| Crystal | System | Theory | Remark | Adsorption energy (negative if bound) [eV] |
|---|---|---|---|---|
| SiMe2(NMe2)2 adsorbed on dried amorphous SiO2, with strained, exposed Si and 1.4 free OH per nm² | molecular adsorption, coverage 0.69 nm⁻² | r²SCAN+rVV10 | this method missed its lab check; one small patch, and a learned potential made the glass; the surface is metastable, as it has a lower form | -1.88 |